Calculated properties

| Formula | Space group | Theory | Result |
|---|---|---|---|
| CaNdAlO$_{4}$ | P4/nmm, No. 129 | hybrid DFT (HSE06) | formation energy -3.27 eV/atom |
| MnCoB$_{2}$ | Amm2, No. 38 | DFT (r2SCAN) | formation energy -0.31 eV/atom |
| Ni$_{34}$Zn$_{12}$N$_{11}$ | P4/mmm, No. 123 | DFT (r2SCAN) | calculated VBM–CBM gap 0.00 eV |
| (101)-oriented GdCuHg$_{10}$Se$_{4}$S$_{8}$ surface | P1, No. 1 | r²SCAN+rVV10 | specific surface energy 0.40 J/m² |